Calculated properties

- CuW2N3 (P63/mmc): r2SCAN meta-GGA bulk modulus 300 GPa
- Ga₅Lu₃O₁₂ garnet: r2SCAN meta-GGA bulk modulus 182 GPa
- In₄LaBa₂B₄N₄ (P-6m2): DFT (PBEsol) bulk modulus 66 GPa
- TcWNb₁₀Bi₄O₃₆ (P-1): r2SCAN meta-GGA bulk modulus 98 GPa